crystal  case  theory  remark  log10 of the net rate per site in s⁻¹, ignoring competing reactions (150 °C)  log10 of the net rate per site in s⁻¹, ignoring competing reactions (250 °C)  log10 of the net rate per site in s⁻¹, ignoring competing reactions (350 °C)  log10 of the net rate per site in s⁻¹, ignoring competing reactions (450 °C)
hydroxylated monoclinic HfO2(-111), with 2.3 terminal OH and 2.3 bridging OH per nm²  reaction Ru(dmbd)(CO)3 → RuC9H10O3* (in which the surface's O-H bond parts; Ru(dmbd)(CO)3 = tricarbonyl(2,3-dimethylbutadiene)ruthenium), 1.31 nm² cell, gas at 10 Pa  transition-state theory on rev-vdW-DF2//r²SCAN+rVV10  this method missed its lab check on sticking probabilities; the product can fall back, so it assumes a further step that takes 1 s  -9.7  -11.0  -11.8  -12.4